{"formula": "MgTi2Pd4Zn", "sg": "R-3m", "case": "neutral Ti vacancy, 32-atom cell", "xc": "r²SCAN", "average outward displacement of the defect's nearest neighbors [Å]": 0.003, "maximum host-atom displacement [Å]": 0.303}